Ca3Mg2Cu2As4 in P-3m1 by perturbation theory (r2SCAN) => optical dielectric constant (AMSET input) 10.2
V2O5 in P4/n, No. 85, temperature: 900, bands: hse06, carriers: electrons, doping: 19 by perturbation theory (r2SCAN) => optical dielectric constant (AMSET input) 5.6
AgBSe2 in Pna21, No. 33, temperature: 900, bands: hse06, carriers: electrons, doping: 19 by perturbation theory (r2SCAN) => optical dielectric constant (AMSET input) 8.0
InScSe2 in R-3m, No. 166, temperature: 300, bands: hse06, carriers: electrons, doping: 19 by perturbation theory (r2SCAN) => optical dielectric constant (AMSET input) 10.8
SnGeTe2 in Pmc21 by perturbation theory (r2SCAN) => optical dielectric constant (AMSET input) 15.6
KBa3Ce3PaAs8 in R-3m, temperature: 600, bands: hse06, carriers: holes, doping: 19 by perturbation theory (r2SCAN) => optical dielectric constant (AMSET input) 13.1
Sn3TeSe2 in Pnma, temperature: 600, bands: hse06, carriers: electrons, doping: 19 by perturbation theory (r2SCAN) => optical dielectric constant (AMSET input) 16.7
CdTe3 in Cc, No. 9, temperature: 600, bands: hse06, carriers: holes, doping: 19 by perturbation theory (r2SCAN) => optical dielectric constant (AMSET input) 20.7
monoclinic RuP4, temperature: 600, bands: hse06, carriers: holes, doping: 19 by perturbation theory (r2SCAN) => optical dielectric constant (AMSET input) 15.9
Sn3O4 in P42/mbc, No. 135, temperature: 900, bands: hse06, carriers: holes, doping: 19 by perturbation theory (r2SCAN) => optical dielectric constant (AMSET input) 5.1